Simulation summary

r²SCAN+rVV10 with HSE06 band edges gives Fm3̄m Al(100)/P6₃mc InN(101̄0) (remark: this method failed a lab check: a barrier's change between two metals on one substrate) an n-type SBH of -0.811 eV and a p-type SBH of 1.50 eV.